Simulation summary

According to HSE06 ΔSCF on r2SCAN+rVV10 geometries, a surface Al atom (bonded to 3 N, and to F of the adsorbate; 1.8 Å below the adsorbate-free surface's top heavy atom) beside intact adsorbed HF on (0001)-oriented AlN with three-quarters of a monolayer of fluorine atoms, referenced to the topmost aluminum layer (areal coverage of 1.00 per square nanometer) (remark: its lab check passed, but had no case like this; the slab has an unscreened polarization field; partly dissociated, with a bond stretched by over 18%; the slab's own field lowers the top's lines by roughly 0.55 eV against the substrate's; a bond of the surface opens) has an Al 2p3/2 relative binding energy (substrate line set to zero) of 0.43 eV.
According to RPBE on rescaled r2SCAN geometries, an excess argon atom in a-Ti35Al15N50 (averaged over supercells, no ZPE correction) (remark: not checked against measurements; a site's energy may be too low, if the glass itself settled; a cell of the glass isn't fully settled; a most stable site has a host atom moved to another place, and a lower one may have been missed; the glass itself settled at a site, which makes this unsure; a learned potential made the glass) has an incorporation energy at the most stable site per atom, relative to Ar gas of 2.89 eV.
According to HSE06 on r2SCAN geometries, an O atom (bonded to 3 Ga at 1.80 to 2.10 Å) in amorphous Ga2O3 (defect-free, quenched sample 6) (remark: such values missed their lab check; a learned potential made the glass) has an electric quadrupole coupling constant C_Q of the O-17 nucleus of 5.11 MHz.
According to DFT-HSE06, indium incorporated on the hafnium sublattice neighboring scandium incorporated on the hafnium sublattice (InHf–ScHf) in m-hafnia (charge -1, spin 1/2, about C1 symmetry, nucleus: O with 2 Hf at 2.01 to 2.12 Å and 1 In at 2.11 Å, 2.93 Å from the atom with the most spin) (remark: a lower, rearranged state exists) has a ¹⁷O HFC principal value A_ii (lowest in magnitude) of -0.18 MHz, a ¹⁷O principal hyperfine coupling constant (middle by magnitude) of -0.39 MHz, a ¹⁷O principal hyperfine coupling constant (largest in magnitude) of -15.5 MHz and a core-polarization contribution to the ¹⁷O isotropic hyperfine coupling constant of 4.06 MHz.